DFT results

A vacant Rh lattice site at the 1/2⟨110⟩ pure edge dislocation in elemental rhodium (Rh) (Fm-3m, no. 225) (Burgers vector b = 1/2⟨110⟩, ξ = ⟨112⟩, glide on (111), linear defect density of 1 per 9.3 Å) was studied in GGA-PBEsol (remark: the same calculation in r2SCAN missed its lab check in other metals), where its defect–dislocation binding energy, positive for attraction equals 0.82 eV.